## free-standing Hf0.5Zr0.5O2 slab (parent phase: polar orthorhombic Pca21, orientation: (001), cation layers: 6), polar axis c, Hf and Zr in alternate planes, 1×2 cell, with 2 × (OH⁻ added on the positive face and H⁺ added on the negative face), doped with 1 Zn for Hf and 1 O vacancy per 53 Å² cell, dopants in the outermost cation layer at the polarization's negative face
r2SCAN+rVV10 results
remark: not checked against measurements; includes a lasting rearrangement of the host
dissolution energy of wurtzite ZnO in the host, releasing monoclinic HfO2: -0.134 eV per Zn